* K2NbVCl6 [C2/m]: r²SCAN+U mean atomic volume 25.9 Å³ per atom
* (H3O)I·H2O [P1, no. 1]: optB86b-vdW mean atomic volume 14.4 Å³ per atom
* WTc3 [P63/mmc]: r2SCAN meta-GGA mean atomic volume 14.7 Å³ per atom
* Na2HgGa intermetallic [F-43m, no. 216]: r2SCAN meta-GGA mean atomic volume 21.6 Å³ per atom